DFT results

RPBE gives Li2PtBi (space group F-43m) (compare: mixture) a volume calculated with the RPBE functional of 18.22 Å³/atom and an E_form (GGA-RPBE) of -0.505 eV atom⁻¹.
RPBE gives CoNiBe2 intermetallic (space group #225) (compare: elements) a volume calculated with the RPBE functional of 8.97 Å³/atom and an E_form (GGA-RPBE) of -0.389 eV atom⁻¹.